First-principles data

- AlB<sub>6</sub>N<sub>7</sub> [Fmm2]: PET-OMAD-S (machine-learned potential) (remark: doubtful: it includes the strain energy of another functional's geometry) enthalpy of formation -1.2 eV/atom
- CsKPtF6 [F-43m]: GGA-PBEsol enthalpy of formation -2.2 eV/atom
- InGaAlN3 [Cm]: PET-OMAD-S (machine-learned potential) enthalpy of formation -0.6 eV/atom
- HfN<sub>4</sub>Nb<sub>2</sub>Ti [Pmm2]: AM05 (remark: doubtful: it includes the strain energy of another functional's geometry) enthalpy of formation -1.7 eV/atom
- Pb2ZrTiO6 [R3m]: GGA-PBE enthalpy of formation -2.4 eV/atom
- CuO (cupric oxide) [Cmce]: rev-vdW-DF2 enthalpy of formation -0.6 eV/atom [measured: CuO (C2/c): formation enthalpy = -157 kJ/mol (298 K)]
- In<sub>2</sub>NiSn [P4/mmm]: PET-OMat-S (machine-learned potential) enthalpy of formation 0.0 eV/atom
- GaO<sub>3</sub>Sc [R32]: r²SCAN enthalpy of formation -2.9 eV/atom